DFT results

Compound	Case	Functional	Remark	log10 of the Mo(110)/Si3N4 uptake rate ratio at 150 °C	log10 of the Mo(110)/Si3N4 uptake rate ratio at 250 °C	log10 of the Mo(110)/Si3N4 uptake rate ratio at 350 °C
clean Mo(110) vs. a-Si3N4, σ(NH2) = 4.3 nm⁻², σ(NH) = 4.3 nm⁻²	initial uptake of bis(ethylbenzene)molybdenum after the inhibitor pyridine (100 Pa; a layer with a one-molecule gap in each cell wherever it stays), precursor pressure of 10 Pa	transition-state theory on optB88-vdW//r²SCAN+rVV10 (no better than guessing on published processes)	r2SCAN+rVV10 missed its lab check on sticking probabilities; first steps on ideal surfaces, not a film's selectivity; one patch of a glass that a learned potential made; the slab has a lower form; this approach missed its lab check on selectivity; uptake on Mo(110) is rough; uptake on Si3N4 is rough	-0.1	0.1	0.2